Compound, Case, Method, Remark, ⁷¹Ga quadrupole coupling constant (C_Q) [MHz]
non-crystalline InGaZnO₄ formed by cooling at 3 kelvin per picosecond, "Ga atom (bonded to 4 O; 3.24 Å from the defect) at an O vacancy (charge +2; the missing O was bonded to 1 In and 2 Ga; nearest metals Ga at 2.2 Å, In at 2.5 Å, Ga at 2.7 Å, Ga at 3.2 Å and In at 3.7 Å)", HSE06 on r2SCAN geometries, such values missed their lab check; a learned potential made the glass; includes a lasting rearrangement of the glass, 31.8